Computed values

With r²SCAN, we obtain for the (1 0 1) surface of tetragonal CoNb₄Si (P4/mcc) (no spin) a work function Φ of 4.09 eV. With r²SCAN+rVV10, we obtain for the (100) surface of Ag3Te2S (Cmcm) a work function Φ of 5.39 eV. With r²SCAN, we obtain for the (3 1 -1) surface of monoclinic Ho₅S₇ (C2/m) a work function Φ of 2.87 eV. With r²SCAN+rVV10, we obtain for the (011) surface of ScPt2In2 (Pmmn) a work function Φ of 3.63 eV. Calculations on the (1 1 0) surface of tetragonal OsSc₅Zn₄ (P4/mmm) with r²SCAN yield a work function Φ of 3.96 eV. Calculations on the (1 0 2) surface of tetragonal LiNdSb₂ (P4/nmm) with r²SCAN yield a work function Φ of 3.85 eV. With r²SCAN, we obtain for the (201) surface of Y3Ti2N4 (C2/m) a work function Φ of 2.72 eV. Calculations on the (102) surface of Hf2Zn (I4/mmm) with r²SCAN yield a work function Φ of 4.12 eV. Calculations on the (1 0 0) surface of half-Heusler AuMgSn with r²SCAN yield a work function Φ of 4.28 eV. Calculations on the (1 3 -1) surface of monoclinic Ag₅Ga (C2/m) with r²SCAN yield a work function Φ of 4.58 eV. Calculations on the (1 1 2) surface of tetragonal InScZr₂ (I4/mmm) with r²SCAN yield a work function Φ of 3.96 eV. Calculations on the (1 1 2) surface of tetragonal Cu₅GeP (P4/mmm) with r²SCAN yield a work function Φ of 4.78 eV. Calculations on the (1 0 3) surface of tetragonal Fe₂Ge₂Tb (I4/mmm) with r²SCAN yield a work function Φ of 4.04 eV. With r²SCAN+rVV10, we obtain for the (1 1 0) surface of monoclinic GePd₅ (C2/m) a work function Φ of 5.06 eV. With r²SCAN, we obtain for the (1 1 0) surface of orthorhombic Ba₂Ga₃Sn (Pmm2) a work function Φ of 3.13 eV. With r²SCAN, we obtain for the (1 0 0) surface of orthorhombic C₄RuSc₃ (Immm) a work function Φ of 3.55 eV.